First-principles data

crystal  space group  case  functional  remark  result
beta-Ga2O3  C2/m  W on Ga's site, in its lowest form at each charge  DD-r²SCAN  not checked against measurements  (2+/+) double donor level above the valence band 3.53 eV; pressure dependence of the (+2/+1) level above E$_{V}$, d(E$_{T}$ − E$_{V}$)/dP 4 meV/GPa; pressure derivative of the (+2/+1) level depth below the conduction-band minimum 40 meV/GPa
the aqueous cleavage of the Si-C bond of Si(OH)F2-CH2SiH3 (a cluster model of SiC or SiCO) by acid hydrolysis with H3O⁺  -  3 further explicit waters, etchant at 1 mol/L, associative path  ωB97M-V/SMD//B3LYP-D4  this method missed its lab check; the change with temperature is unreliable; probably too high, as the hydronium must stay beside the bond  Gibbs free energy of activation ΔG‡ at 80 °C for the greatest climb from the reactants or any previously reached minimum 200.4 kJ mol⁻¹; log₁₀(k$_{TST}$/s⁻¹) per bond (80 °C, [etchant] = 1 M) -16.8; Gibbs free energy of activation ΔG‡ at 160 °C for the greatest climb from the reactants or any previously reached minimum 218.0 kJ mol⁻¹; log₁₀(k$_{TST}$/s⁻¹) per bond (160 °C, [etchant] = 1 M) -13.3
amorphous In-Ga-Zn oxide (In:Ga:Zn = 1:3:2)  -  In atom (neighbours O at 2.08, 2.13, 2.18, 2.20 and 2.22 Å; nearest metal Zn at 3.04 Å; 3.1 Å from the defect) at interstitial H (charge 0; as H on metal; nearest metals In at 2.2 Å, Ga at 2.7 Å, Ga at 2.9 Å, Zn at 3.0 Å and Zn at 3.0 Å)  r2SCAN  a learned potential made the glass; this form is never the stable one in HSE06  spin-up minus spin-down s-electron count in the atomic PAW sphere -0.001 electrons; on-site p spin magnetisation within the PAW radius -0.001 electrons; d component of the site-projected spin magnetisation (PAW sphere) 0.000 electrons
h-BN  -  Sr on the B site, with the pure elements as reservoirs  r²SCAN+rVV10 with HSE06 band edges  not converged with the cell's size; not checked against measurements  energy of defect formation with the Fermi level at the gap centre 5.96 eV; favoured charge state with the Fermi energy at the middle of the band gap -1 e
sapphire (Al$_{2}$O$_{3}$)  -  H on the O site, charge +1, no free-carrier scattering, 1e20 defects/cm³, averaged over directions  r²SCAN + T-matrix and Boltzmann transport  this method missed its lab check on dopants that give free carriers; the defect's scattering is probably a little low  relative reduction in κ$_{ph}$ (300 K) 9.1 %; thermal resistivity increment ΔW (300 K) 2.5 m K/kW
clean Ir(111) surface  -  O atom (in C4MoO4; bonded to C; O-C 1.17 Å; one of 2 alike) of reacted Mo(CO)6 (split into C4MoO4 (on Ir) and 2 × CO (on Ir)), coverage 0.98 per nm²  PBEsol ΔSCF on r²SCAN+rVV10 geometries  its lab check passed, but had no case like this; other products may be lower  O 1s core-electron binding energy (CEBE) from E$_{F}$ on a scale anchored to one measured line 530.94 eV
reaction SiFBrI$_{2}$(g) + e⁻ → SiFBrI⁻(g) + I(g)  -  -  ωB97M-V//ωB97X-D3(BJ)  not checked against measurements  thermodynamic energy threshold E$_{thr}$ at 0 K -0.14 eV
A-type La$_{2}$O$_{3}$  -  As on the La site, in the growth that favours it most, with chemical potentials relative to the elements of -0.1 eV for As and -5.18 eV for La  r²SCAN with HSE06 band edges  not checked against measurements  E$_{f}$(q = +2, E$_{F}$ = E$_{VBM}$) -3.29 eV; E$_{f}$(q = +1, E$_{F}$ = E$_{VBM}$) -0.45 eV; E$_{f}$(q = 0, E$_{F}$ = E$_{VBM}$) 1.23 eV; energy of defect formation with the Fermi level at the gap centre 1.23 eV
single Rh adatom on θ-TaN(0001), with a full layer of NH in the places of the next N  -  unreacted with the surface  RPBE  the same calculation in r2SCAN+rVV10 missed its lab check; an idealized termination  adatom binding energy E$_{b}$, free-atom reference (positive = bound) 0.92 eV
(Sc, Nb)-codoped t-HfO$_{2}$ (P42/nmc) with dopants on 12.5% and 12.5% of cation sites, respectively  -  stress-free, one quasi-random Hf24Sc4Nb4O64 cell  HSE06 on r²SCAN+rVV10 geometries  not checked against measurements  ΔE$_{HOMO}$ relative to the polar Pca2_1 phase, aligned at the anions -0.16 eV; conduction band minimum relative to that of the polar Pca21 phase (aligned at the anions) 0.13 eV
β-Si$_{3}$N$_{4}$(0001) slab carrying 6.0 OH and 6.0 NH surface groups per nm²  -  reaction O-H* + Hf(NMe2)4 → O-Hf(NMe2)3* + HNMe2 (Hf(NMe2)4 = tetrakis(dimethylamido)hafnium) at a full inhibitor layer of bis(dimethylamino)dimethylsilane (bound by SiMe2(NMe2)2 + H* → SiC4H12N* + C2H7N; 2.0 per nm²), 1.50 nm² cell, gas at 10 Pa  transition-state theory on rev-vdW-DF2//r²SCAN+rVV10  not checked against measurements; a higher saddle may lie on the way; from a constrained structure, not a true saddle; the slab has a lower form; with estimated vibrations  Arrhenius activation energy of the reaction from the adsorbed state at 250 °C 2.45 eV; base-10 logarithm of the unimolecular rate constant from the adsorbed state in s⁻¹ at 250 °C -11.2; log10 of the reaction probability at 250 °C -26.2
single magnesium adatom on bare TiN(111) ending in Ti  -  -  RPBE  the same calculation in r2SCAN+rVV10 missed its lab check on metal adatoms; the program warned about an electronic state; the slab's magnetism may be an artefact  adsorption energy referenced to the isolated gas-phase atom (negative if bound) -1.641 eV
clean Mo(110) surface  -  reaction Hf(NMe2)4 → Hf(NMe2)3* + NMe2* (Hf(NMe2)4 = tetrakis(dimethylamido)hafnium) at a full inhibitor layer of ethanol (bound by EtOH → C2H5O* + ½ H2; 5.9 per nm²), 1.54 nm² cell  rev-vdW-DF2//r²SCAN+rVV10  not checked against measurements; a product has no bond to the surface, and might desorb  ΔE, separated reactants → adsorbed products 1.85 eV
the reaction Al(N(CH3)2)(CH3)* → Al(CH3)* + N(CH3)2* on Al-terminated Al3Ti(110)  -  -  rev-vdW-DF2  -  Al-N bond length in the transition state (breaking bond) 3.08 angstrom; abs(ν$_{imag}$) at the TS, rigid slab 116 1/cm; q$_{Bader}$(ads) at the TS -0.80 e; ZPE correction to the forward barrier -0.04 eV
the reaction Co(CO)3(NO)(g) + 3 H2O(g) → Co(s) + 3 CO2(g) + 3 H2(g) + NO(g)  -  -  RPBE//rev-vdW-DF2  this method missed its lab check, putting depositions too far uphill  E$_{elec}$(products) − E$_{elec}$(reactants) 1.42 eV; ΔG$_{rxn}$ (200 °C, each gas at 1 bar) -0.55 eV; ΔG$_{rxn}$ (300 °C, each gas at 1 bar) -0.84 eV; ΔG$_{rxn}$ (400 °C, each gas at 1 bar) -1.14 eV
Al(acac)Cl adsorbed on Al/Sc-terminated Al3Sc(111)  -  acac: acetylacetonate  rev-vdW-DF2  this method missed its lab check; some starts fell apart, so it may be short-lived  energy of formation from Al(s), CH$_{4}$(g), H$_{2}$O(g), HCl(g) and H$_{2}$(g) 1.16 eV
the 180° domain wall on (100) in tetragonal PbTiO3  -  held at its room-temperature lattice  r²SCAN+rVV10  this method missed its lab check  domain-wall width, defined as 2ξ of the fitted tanh profile 3.6 angstrom
isolated neutral Zn–Br atom pair  -  lowest electronic state found, head-on collision, by centre-of-mass energy  scalar-relativistic LDA  not checked against measurements  internuclear separation at closest approach for E = 1 eV 1.735 angstrom; internuclear separation at closest approach for E = 3 eV 1.651 angstrom; internuclear separation at closest approach for E = 10 eV 1.483 angstrom; internuclear separation at closest approach for E = 30 eV 1.271 angstrom; internuclear separation at closest approach for E = 100 eV 1.014 angstrom; internuclear separation at closest approach for E = 300 eV 0.801 angstrom
ZnGaInO$_{4}$  P2/m  O monovacancy neighboring Sn on the Ga site, with its cations ordered, on the O site with 1 Ga + 3 In neighbours at a mean 2.15 Å, net spin 0 μB at charge +3 and 1 μB at charge +2, in a metastable form at charge +2  HSE06  one charge is never the lowest (negative U); the pair isn't bound at some charges; such values missed their lab check  lattice relaxation energy in charge state +3, starting from the relaxed structure of charge state +2 1.53 eV
densified amorphous SiO2  -  one CH4 molecule, at one cell's lowest site, centred 2.91 Å from the nearest atom of the undisturbed glass, closest contact H to O 2.46 Å  rev-vdW-DF2 on r²SCAN+rVV10 geometries  not checked against measurements; the glass is a bond-switching model  incorporation energy relative to the isolated gas species (negative if bound) -0.03 eV
tetragonal (P42/nmc) Hf0.5Zr0.5O2 with Ce on 12.5% of the cation sites  -  clamped to the polar phase's (001) plane at -2% biaxial strain, in its own lowest orientation, one quasi-random Hf14Zr14Ce4O64 cell  r2SCAN  not checked against measurements; the tetragonal cell is distorted, and is tetragonal only on average  average ion-clamped dielectric constant ε$_{∞}$ 5.11
gas-phase reaction Ni(Me-amd)2 → Ni(CH3NCNCH3)(Me-amd) + CH3  -  Me-amd: N,N'-dimethylacetamidinate  ωB97M(2)//PBE0-D3(BJ)  not checked against measurements  298 K enthalpy of reaction 346.4 kJ mol⁻¹
diamond-cubic Ge  Fd-3m  B on Ge's site next to a vacancy of Ge, at the measured lattice, charge 0, spin 1/2, about Cs symmetry, nucleus: Ge with 4 Ge at 2.44 to 2.47 Å, 4.11 Å from the atom with the most spin, mean of 2 alike  DD-PBE0 on HSE06 geometries  sensitive to the k-mesh; rough, as it's sensitive to the k-mesh; the isotropic part lacks core polarization  isotropic component of the germanium-73 hyperfine tensor -14.5 MHz; anisotropic ⁷³Ge hyperfine coupling constant b (A∥ = a + 2b) -1.88 MHz
the aqueous cleavage of the Zr-O bond of Zr(OH)3-OZr(OH)3 (a cluster model of ZrO2) by HF2⁻ with NH4⁺  -  3 further explicit waters, etchant at 1 mol/L, its parts already together, a path on which the metal first binds the new group  ωB97M-V/C-PCM//B3LYP-D4  this method missed its lab check; in ωB97M-V/SMD it lies below a neighboring minimum, so is no barrier from that side; includes the metal's uptake of water; the metal may hold too few waters; forms with a further bridge, which can be much lower, were left out  ΔG(isolated reactants → TS3) at 25 °C with the Zr-F bond forming in TS3 -128.2 kJ mol⁻¹; relative Gibbs energy of TS4 (Zr-O bond breaking, 25 °C, separated reactants set to zero) -149.9 kJ mol⁻¹
aqueous conversion of [WO2(HPO4)(H2PO4)(OH)(H2O)]²⁻ (distorted octahedral, singlet, ligand bound by 2 phosphoryl O, protonated at phosphoryl O ×3) to [WO2(HPO4)2]²⁻ (octahedral, singlet, ligand bound by 4 phosphoryl O, protonated at phosphoryl O ×2)  -  balanced by liquid water; ligand, in any protonation state: phosphate  ωB97M-V/SMD//B3LYP-D4 with no outer waters  not checked against measurements  standard-state Gibbs free energy change (25 °C) 0.7 kJ mol⁻¹
electron attachment to an isolated SnCl(OH) molecule with dissociation into neutral SnCl and the OH⁻ anion  -  -  CCSD(T)//ωB97X-D3(BJ)  not checked against measurements  thermodynamic energy threshold E$_{thr}$ at 0 K 2.26 eV
an isolated pair of neutral S and Au atoms  -  lowest electronic state found, spin-unrestricted  scalar-relativistic r²SCAN  -  ⟨S²⟩ value at R = 1.3 Å 0.76; ⟨S²⟩ value at R = 1.4 Å 0.76; ⟨S²⟩ value at R = 1.5 Å 0.76; ⟨S²⟩ value at R = 1.6 Å 0.76; ⟨S²⟩ value at R = 1.8 Å 0.76; ⟨S²⟩ value at R = 2 Å 0.76
amorphous In-Ga-Zn oxide (In:Ga:Zn = 2:2:1)  -  In atom (bonded to 5 O and 1 H; to 5 O without the defect; 2.11 Å from the defect) at interstitial H (charge -1; as H on metal; nearest metals Zn at 1.6 Å, In at 2.1 Å, Ga at 2.7 Å, In at 2.8 Å and In at 3.3 Å)  HSE06 on r²SCAN geometries  such values missed their lab check, which had only other elements; a learned potential made the glass; usually not the lowest form at this charge; includes a lasting rearrangement of the glass  ¹¹⁵In quadrupolar coupling constant C_Q -186 MHz
peroxide O-O bond arising from self-trapping of holes (net charge +2) in amorphous In-Ga-Zn-O with [In]:[Ga]:[Zn] = 2:1:2  -  on atoms within a few Å of an O site at the top of the valence band, originally bonded to In at 2.06 Å, In at 2.08 Å, Zn at 2.09 Å, Zn at 2.20 Å, Fermi level at the conduction band minimum, against the perfect film  r2SCAN  a learned potential made the glass; not checked against measurements, and a related check on crystals missed; one site in one model; the holes would rather be in the valence band  E$_{form}$, charge state +2 2.84 eV
gas-phase DEA reaction POCl + e⁻ → PO + Cl⁻  -  -  PBE0-D3(BJ)//ωB97X-D3(BJ)  not checked against measurements  thermodynamic energy threshold E$_{thr}$ at 0 K 0.28 eV
amorphous phase of Ru$_{30}$Al$_{45}$O$_{25}$  -  melt-quenched  PBEsol  its elements have begun to separate, so it may depend on the cell's size; a learned potential made the glass  typical nearest-neighbour O–O separation 2.57 angstrom; typical nearest-neighbour distance from O to Ru 3.40 angstrom; typical nearest-neighbour distance from O to Al 1.78 angstrom; typical nearest-neighbour Ru–Ru separation 2.54 angstrom; typical nearest-neighbour distance from Ru to Al 2.47 angstrom; typical nearest-neighbour Al–Al separation 2.74 angstrom
GaN  -  Ga monovacancy neighboring F on the N site, charge +2, spin 3/2, about Cs symmetry, nucleus: N with 4 Ga at 1.94 to 1.96 Å, 2.98 Å from the atom with the most spin, mean of 2 alike  HSE06  a state with opposed spins is lower; the ground state is unsure  ¹⁴N A-tensor eigenvalue of smallest magnitude 0.81 MHz; ¹⁴N principal hyperfine coupling constant (middle by magnitude) 0.82 MHz; largest-magnitude principal value of the ¹⁴N hyperfine tensor 3.28 MHz; core spin-polarisation contribution to the ¹⁴N Fermi contact term -0.78 MHz